| Crystal | Symmetry | Functional | Result |
|---|---|---|---|
| HgGa4As4S | R3m | DFT (r2SCAN) | mean Bader basin volume (Hg) 25.7 Å³; mean Bader basin volume (Ga) 16.5 Å³; mean Bader basin volume (As) 28.8 Å³; mean Bader basin volume (S) 25.9 Å³ |
| Ga2ZrBr4Cl2 | C2/m | r2SCAN+rVV10 | mean Bader basin volume (Ga) 26.9 Å³; mean Bader basin volume (Zr) 12.3 Å³; mean Bader basin volume (Br) 35.6 Å³; mean Bader basin volume (Cl) 30.4 Å³ |